We ran DFT (LDA) on cubic tungsten dioxide (Pa-3) and found that its bulk modulus is 336 GPa.
We ran PET-MAD-S 1.6 (machine-learned potential) on In4GaAlSb6 (Cm) and found that its bulk modulus is 45 GPa.
When rock-salt lead(II) selenide (Fm-3m) is calculated with PET-MAD-S 1.6 (machine-learned potential), the bulk modulus is 48 GPa. In experiments on it, the bulk modulus is 54 GPa (clausthalite).
We ran CHGNet 0.3.0 (machine-learned potential) on tetragonal Ba2NiCrO6 (P4/mmm) (remark: doubtful: it relaxed to a cell whose proportions differ from the given one's by over 8%) and found that its bulk modulus is 100 GPa.